Computed values

RuBi2Te4 (No. 166) | r2SCAN+rVV10 | shear modulus: 22 GPa | Young's modulus: 55 GPa
Ru2CaH6 (No. 62) | r2SCAN | shear modulus: 63 GPa | Young's modulus: 158 GPa
IrRe2B6 (No. 63) | r2SCAN | shear modulus: 239 GPa | Young's modulus: 581 GPa
vacancy-ordered double perovskite SnCs2Cl6 | r2SCAN | shear modulus: 7 GPa | Young's modulus: 17 GPa